Simulation summary

Compound, Case, Functional, WBI of the Si–Ge bond to the leaving group, Intrinsic atomic orbital partial charge on the central silicon atom [e], IAO charge q(Ge) of the leaving atom [e], Si-F Wiberg bond order (forming bond)
first TS in the Si-Ge bond-breaking reaction of HF2⁻(aq) with the SiGe model cluster SiH3-GeH3, "3 further explicit waters, etchant at 1 mol/L, associative path; at this point: Si-F forms", ωB97M-V/SMD//B3LYP-D4, 0.88, 0.60, 0.09, 0.19